Task: estimate the r2SCAN meta-GGA result for rhombohedral As1 Ca1 Hf1 P1 in R3m, rhombohedral.
Answer: real permittivity ε′ at 633 nm 4.8 and ε″(633 nm) 17